DFT results

formula & symmetry & system & theory & remark & result \\
\hline
gas-phase ion-pair formation e⁻ + TiCpH3 → TiCpH2⁺ (rearranged) + H⁻ + e⁻ & - & - & r2SCAN-D4//ωB97X-D3(BJ) & not checked against measurements & thermodynamic threshold (T = 0 K) 8.13 eV \\
H interstitial in low-density amorphous InGaZnO$_{4}$ (5.24 g/cm³) & - & 168-atom sample no. 7, Fermi level at the conduction band minimum, against ½H2 & r2SCAN & a learned potential made the glass; not checked against measurements & formation energy at the most stable site in charge state +1 -1.20 eV; lowest formation energy over sites at charge -1, considering only hydride configurations at -1 0.63 eV \\
amorphous mixed oxide of indium, gallium and zinc in the atomic proportions 1:1:2 & - & In atom (neighbours O at 2.04, 2.09, 2.14, 2.22 and 2.27 Å; nearest metal Ga at 2.99 Å; 2.83 Å from the defect) at interstitial H (charge +1; as a hydroxyl; nearest metals In at 2.5 Å, In at 2.6 Å, Zn at 2.7 Å, In at 2.8 Å and Zn at 2.8 Å) & HSE06 ΔSCF on r2SCAN geometries & not checked against measurements; a learned potential made the glass; without the cell's charged background, about 0.2 eV higher per unit of positive charge & In 3d core-level shift (CLS) from the mean In binding energy in the pristine film 0.27 eV \\
polar orthorhombic (Pca21) Hf0.5Zr0.5O2 with Al on 3.12% of the cation sites, Sc on 3.12% of the cation sites and compensating vacancies on 1.56% of the O sites & - & stress-free, one quasi-random Hf15Zr15AlScO63 cell, single domain, axis 1 the long one and 3 along the polarization as counted from fluorite & PBEsol & not checked against measurements & elastic constant C$_{11}$ 338 GPa; elastic constant C$_{22}$ 374 GPa; elastic constant C$_{33}$ 376 GPa; elastic constant C$_{23}$ 125 GPa; elastic constant C$_{13}$ 104 GPa; elastic constant C$_{12}$ 134 GPa \\
elemental silicon-I & - & defect pair of the hydrogen interstitial and the carbon interstitial, charge -1, C1 symmetry & PBEsol at r2SCAN's lattice & - & C–H bond length at the defect (64-site supercell, single k-point) 1.121 Å \\
the aqueous cleavage of the Si-N bond of Si(NH2)2F-NHSiH3 (a cluster model of silicon nitride) by NH2O⁻ & - & 3 further explicit waters, etchant at 1 mol/L, an alternative to the lowest path found, associative path & PBE0-D3(BJ)/SMD//B3LYP-D4 & this method missed its lab check; ωB97M-V's Si-N barriers are far below those from measured etch rates & Gibbs free energy barrier at 25 °C (largest rise from the reactants or any preceding minimum) 73.8 kJ mol⁻¹ \\
HfO$_{2}$/SiO$_{2}$ gate stack on Si(001) & - & Si atom (bonded to 3 O at 1.62 to 1.67 Å and 1 Si at 2.51 Å; 1.4 Å from the defect's centre; 2.4 Å into the amorphous SiO2 from the Si/SiO2 interface at the channel's upper face) at an O vacancy (charge 0; 2.2 Å into the amorphous SiO2 from the Si/SiO2 interface at the channel's upper face) in a stack & r2SCAN ΔSCF on HSE06 geometries & atoms' shifts narrowly missed their lab check; one small model of the interface; the frozen core made Si's shifts 12% too large in test molecules; includes this model's interface dipole & Si 2p core-level shift relative to the mean binding energy inside defect-free Si 3.22 eV \\
hexagonal germanium oxide & - & oxygen–germanium divacancy, in its lowest form at each charge & HSE06 & the supercell may bias an open shell's anisotropy; not checked against measurements & gradient of formation energy against tensile biaxial strain, (001) plane, charge +1, p-type limit (E$_{F}$ at VBM) 114 meV/%; minimum ∂E$_{form}$/∂ε over orientations, uniaxial tension along [100] with lateral relaxation, charge state +1, Fermi level at E$_{v}$ -39 meV/%; maximum strain derivative of the defect formation energy over orientations, uniaxial tension along [100], charge state +1, Fermi level at the VBM 157 meV/% \\
Y-substituted wurtzite GaN (33.3% cation-site substitution) & - & (0001) film at 0% biaxial strain, one quasi-random Ga32Y16N48 cell & r2SCAN+rVV10 & this method missed its lab check & high-frequency dielectric constant perpendicular to the c axis 6.02; ε$_{∞}$,∥ 6.05 \\
Au (gold) & Fm$\bar{3}$m & exchange of a solute Si atom with a neighboring Au vacancy, 2.92 Å jump with fractional vector 0, 0.5, 0.5 & PBEsol + a wind-force scattering model & the same calculation in r2SCAN missed its lab check; another atom leaves its site on the way & electron-wind parameter K = ρZ_wind for I ∥ jump vector, counted negative when the wind drives the atom along the electron flow -207 uOhm cm \\
SiO$_{2}$ on the polar planes of SiC (4H polytype, model 4) & - & C dangling bond (backed by three C, a C on a Si site of the top layer) with added OH (charge 0; 0.2 Å into the amorphous SiO2 from the interface at the Si face (0001) of 4H-SiC; nearest its centre are O at 0.5 Å, H at 0.9 Å and C at 1.1 Å) in a stack & PBEsol on HSE06 geometries & atoms' shifts narrowly missed their lab check; one small model of the interface & initial-state O 1s binding energy shift due to the defect, for a single atom 3.0 Å from the defect centre 0.04 eV; initial-state Si 2p binding energy shift due to the defect, for a single atom 3.0 Å from the defect centre 0.01 eV; initial-state Si 2p binding energy shift due to the defect, for a single atom 3.1 Å from the defect centre 0.03 eV; initial-state O 1s binding energy shift due to the defect, for a single atom 3.1 Å from the defect centre 0.07 eV; initial-state O 1s binding energy shift due to the defect, for a single atom 3.2 Å from the defect centre -0.02 eV; initial-state ΔBE(Si 2p) due to the defect (avg. of 2 atoms, 3.3 Å from defect center) -0.02 eV \\
the first transition state in the aqueous cleavage of the Zn-O bond of Zn(OH)(H2O)2-OZn(OH)(H2O)2 (a cluster model of an oxide of In, Ga, Zn or Sn, such as IGZO or ITO) by HBr & - & 3 further explicit waters, etchant at 1 mol/L, its parts already together, a path on which the metal first binds the new group; at this point: Zn-Br forms and Zn-O breaks & B3LYP-D4/C-PCM & - & Zn(central)–O(leaving) bond length 1.986 Å; absolute value of the imaginary frequency 55 cm^-1; interatomic distance r(Zn-Br) for the developing bond 3.120 Å; angle of the bond being formed to the leaving-group bond 78 deg \\